DFT results

| crystal | space group | system | method | result |
|---|---|---|---|---|
| Sc3CoAg2 | Cmmm | +2.4% biaxial strain in the (001) plane | hybrid DFT (HSE06) | volume 18.8 Å³/atom |
| titanium iron palladium antimonide Ti₂FePdSb₂ | I4̄2d | at p = 2.5 GPa | DD-r2SCANH | calculated smallest direct gap 1.261 eV |